DFT results

Formula  Space group  Case  Theory  Result
CrIrPt2  P4mm, No. 99  193Ir Mössbauer spectrum  r2SCAN  iridium quadrupole splitting Δ 0.19 mm/s; Vzz(Ir) 1.23 ×10²¹ V/m²; η of the EFG at Ir 0.00
WRuRhIr  Pmmm  193Ir Mössbauer spectrum  r2SCAN  iridium quadrupole splitting Δ 0.60 mm/s; Vzz(Ir) 3.81 ×10²¹ V/m²; η of the EFG at Ir 0.34
Pd3Au3Al2  P-62m, No. 189  197Au Mössbauer spectrum  r2SCAN  gold quadrupole splitting Δ -0.92 mm/s; Vzz(Au) -8.52 ×10²¹ V/m²; η of the EFG at Au 0.36
IrSeCl  P3m1, No. 156  193Ir Mössbauer spectrum  r²SCAN+rVV10  iridium quadrupole splitting Δ -0.10 mm/s; Vzz(Ir) -0.65 ×10²¹ V/m²; η of the EFG at Ir 0.00
NbRu2Ir  P4/mmm, No. 123  193Ir Mössbauer spectrum  r2SCAN  iridium quadrupole splitting Δ -0.62 mm/s; Vzz(Ir) -4.01 ×10²¹ V/m²; η of the EFG at Ir 0.00
TaMnCoIr  Pmmm, No. 47  193Ir Mössbauer spectrum  r2SCAN  iridium quadrupole splitting Δ 2.50 mm/s; Vzz(Ir) 16.1 ×10²¹ V/m²; η of the EFG at Ir 0.18
Ir2GaAl  P4/mmm, No. 123  193Ir Mössbauer spectrum  r2SCAN  iridium quadrupole splitting Δ -0.07 mm/s; Vzz(Ir) -0.48 ×10²¹ V/m²; η of the EFG at Ir 0.00
Sr2AuSi  Amm2, No. 38  197Au Mössbauer spectrum  r2SCAN  gold quadrupole splitting Δ -4.51 mm/s; Vzz(Au) -42.4 ×10²¹ V/m²; η of the EFG at Au 0.06
LaPdAuGe2  P4/nmm, No. 129  197Au Mössbauer spectrum  r2SCAN  gold quadrupole splitting Δ -1.19 mm/s; Vzz(Au) -11.2 ×10²¹ V/m²; η of the EFG at Au 0.00
FeAuBr4  P-42c  197Au Mössbauer spectrum  r²SCAN+rVV10  gold quadrupole splitting Δ -0.18 mm/s; Vzz(Au) -1.73 ×10²¹ V/m²; η of the EFG at Au 0.00
AgAuIn2Se4  I-42m  197Au Mössbauer spectrum  r²SCAN+rVV10  gold quadrupole splitting Δ -0.65 mm/s; Vzz(Au) -6.14 ×10²¹ V/m²; η of the EFG at Au 0.00
Mn2AuI8  C2/m, No. 12  197Au Mössbauer spectrum  r²SCAN+rVV10  gold quadrupole splitting Δ 1.24 mm/s; Vzz(Au) 11.6 ×10²¹ V/m²; η of the EFG at Au 0.11
Ca8IrPt2  Cm  193Ir Mössbauer spectrum  r2SCAN  iridium quadrupole splitting Δ -1.14 mm/s; Vzz(Ir) -6.44 ×10²¹ V/m²; η of the EFG at Ir 0.97
CaEu2IrO6  P21/c, No. 14  193Ir Mössbauer spectrum  r2SCAN  iridium quadrupole splitting Δ -1.72 mm/s; Vzz(Ir) -10.9 ×10²¹ V/m²; η of the EFG at Ir 0.36
Pd4AuBi  C2/m, No. 12  197Au Mössbauer spectrum  r2SCAN  gold quadrupole splitting Δ 1.92 mm/s; Vzz(Au) 17.9 ×10²¹ V/m²; η of the EFG at Au 0.20
NiAuAs2  P-3m1, No. 164  197Au Mössbauer spectrum  r2SCAN  gold quadrupole splitting Δ -1.80 mm/s; Vzz(Au) -16.9 ×10²¹ V/m²; η of the EFG at Au 0.00
Bi3Ir3O11  Pn-3  193Ir Mössbauer spectrum  r2SCAN  iridium quadrupole splitting Δ 2.78 mm/s; Vzz(Ir) 16.2 ×10²¹ V/m²; η of the EFG at Ir 0.84
TaNiRhIr  Pmmm  193Ir Mössbauer spectrum  r2SCAN  iridium quadrupole splitting Δ 1.93 mm/s; Vzz(Ir) 12.1 ×10²¹ V/m²; η of the EFG at Ir 0.42
SrIrPdSi2  I-4m2, No. 119  193Ir Mössbauer spectrum  r2SCAN  iridium quadrupole splitting Δ -1.80 mm/s; Vzz(Ir) -11.7 ×10²¹ V/m²; η of the EFG at Ir 0.00
Rh6AuGa5  Cmmm, No. 65  197Au Mössbauer spectrum  r2SCAN  gold quadrupole splitting Δ -0.15 mm/s
BaAuSeF  Cmme, No. 67  197Au Mössbauer spectrum  r2SCAN  gold quadrupole splitting Δ -4.40 mm/s; Vzz(Au) -38.8 ×10²¹ V/m²; η of the EFG at Au 0.66
Ca3Au2Ge3  Cmcm, No. 63  197Au Mössbauer spectrum  r2SCAN  gold quadrupole splitting Δ 3.18 mm/s; Vzz(Au) 29.6 ×10²¹ V/m²; η of the EFG at Au 0.26
ScIr2Al  P4/mmm, No. 123  193Ir Mössbauer spectrum  r2SCAN  iridium quadrupole splitting Δ -1.44 mm/s; Vzz(Ir) -9.34 ×10²¹ V/m²; η of the EFG at Ir 0.08
AgAu2Zn6  C2/m  197Au Mössbauer spectrum  r2SCAN  gold quadrupole splitting Δ -0.72 mm/s; Vzz(Au) -6.76 ×10²¹ V/m²; η of the EFG at Au 0.10